Simulation summary

Crystal & Symmetry & Method & Real part of the dielectric function at 633 nm & Imaginary dielectric function ε$_2$(633 nm) \\
\hline
BaAu2Ga & Pmmn & r2SCAN & -5.2 & 11 \\
La3Cu2AgIn3 & P-62m & r2SCAN & 0.46 & 28 \\
ScZrCSe & #187 & r2SCAN & 7.6 & 9.4 \\
Zn4In2Ga5 & C2/m & r2SCAN & -35 & 31 \\
LaNiGaN & #129 & r2SCAN & 5.3 & 7.8 \\
Ba$_2$SbO$_4$ & #139 & r2SCAN & 2.3 & 0.12 \\
Ca$_2$Pt$_3$Ge & #166 & r2SCAN & -7.8 & 16 \\
Sc$_6$SnSe$_5$ & #12 & r2SCAN & 4.5 & 9.4 \\
palladium diselenide (PdSe$_2$) & #60 & r2SCAN & -3.4 & 14 \\
LaCuIn & #189 & r2SCAN & -1.2 & 25 \\
RuRhZnSb & F-43m & r2SCAN & 4.1 & 25 \\
La$_2$AsSe & #166 & r²SCAN+rVV10 & 5.5 & 1.2 \\
SrCu$_3$Ga$_2$ & #63 & r2SCAN & -11 & 17 \\
CaInBi$_2$ & #123 & r²SCAN+rVV10 & -17 & 14 \\
A15 triniobium germanide & - & r2SCAN & 1.4 & 26 \\
La$_2$LuS$_3$ & #164 & r2SCAN & -4.2 & 2.7 \\
Ta$_5$Mo$_3$ & #12 & r2SCAN & -0.97 & 22 \\
Mg$_2$IrAl$_3$ & #166 & r2SCAN & -7.3 & 27 \\
Cu2O & Imma & r2SCAN & 9.2 & 4.0 \\
ZrGa & #141 & r2SCAN & 2.1 & 13 \\
Pd$_3$CuAl$_4$ & #123 & r2SCAN & -5.0 & 7.0 \\
Nb$_5$W$_4$ & #139 & r2SCAN & -2.5 & 24 \\
Cu$_4$AuGe & #74 & r2SCAN & -13 & 13 \\
Pt$_8$InAl$_2$ & #12 & r2SCAN & -7.5 & 23 \\
SrCaGaAl & #38 & r2SCAN & -1.1 & 11 \\
Sr2MgNi3Ge4 & P-4m2 & r2SCAN & -6.1 & 10 \\
Y$_2$Pd$_6$P & #225 & r2SCAN & 5.3 & 7.8 \\
Ag$_2$Br$_4$Cl & #12 & r²SCAN+rVV10 & 6.0 & 5.0 \\
Ru$_2$GaGe & #123 & r2SCAN & 9.0 & 10 \\
Ir$_3$Zn$_2$Si & #65 & r2SCAN & 2.5 & 15 \\
Y$_5$SiS$_4$ & #87 & r2SCAN & 2.0 & 3.3 \\
TiFe4Rh & F-43m & r2SCAN & -8.2 & 30 \\